{"formula": "a-InGaZnO₄ model prepared by cooling at 3 K/ps", "case": "O atom (bonded to 1 In, 2 Ga and 1 Zn; 2.96 Å from the defect) at interstitial H (charge -1; as H on metal; nearest metals Zn at 1.6 Å, Zn at 1.8 Å, Ga at 2.8 Å, Ga at 3.0 Å and In at 3.1 Å)", "xc": "r2SCAN meta-GGA", "remark": "not checked against measurements; a learned potential made the glass; usually not the lowest form at this charge; without the cell's charged background, about 0.2 eV higher per unit of positive charge; with the core hole its sign may differ", "initial-state O 1s core-level shift (CLS) from the mean O binding energy in the defect-free film [eV]": 0.36, "defect-induced initial-state shift in the O 1s binding energy of the same atom [eV]": 0.07}